Formula  Symmetry  Case  Method  Remark  Result
ZnAl2O4 spinel  Fd-3m  +1% uniaxial strain along [110], other dimensions held  DD-r²SCANH  -  calculated min. direct gap 7.373 eV
CH8N4O4Te  P-1  -  HSE06+D3(BJ)  doubtful: it includes the strain energy of another functional's geometry  formation energy per atom -0.5 eV per atom
Ir2 Ru3 Sc6  Immm  -  HSE06  -  formation energy per atom -0.8 eV per atom
Ga5H9  I4mm  at 2 GPa  PET-MAD-S 1.6+D3(BJ) (machine-learned potential)  -  volume per atom 14 A^3/atom
Cd7HgS7Se  R3m  +2% uniaxial strain along [0001]  PET-OMAD-S (machine-learned potential)  -  strain energy 2.045 meV/atom; σ (uniaxial, tension positive) 1.322 GPa
Co4 Ir2 Mo1 Ta1  Cmmm  -1.5% strain applied along the [001] axis  PBEsol  -  volume per atom 12 A^3/atom
Ga2 Ni1  P4/mmm  -  optB88-vdW  -  volume per atom 16 A^3/atom
Ge2 La1 Pt2  I4/mmm  with the lattice vectors of UPt2Ge2  PBEsol+SOC  -  density of states within about 0.4 eV of the Fermi energy 0.644 states/eV per atom
La2 Nb2 O9 Si1  C2/m  -  r²SCAN-L  -  calculated min. direct gap 0.476 eV
ditantalum silicide  I4/mcm  +2.4% strain applied along the [110] axis  r²SCAN  -  density of states within about 0.2 eV of the Fermi energy 0.493 states/eV per atom; strain energy 9.035 meV/atom; σ (uniaxial, tension positive) 7.494 GPa
CrAl3  I4/mmm  -  HSE06  not the ground state  net magnetization 0.7 Bohr magnetons per atom
Ba1 Cd2 K2 S4  C2/m  -  r²SCAN  -  formation energy per atom -1.3 eV per atom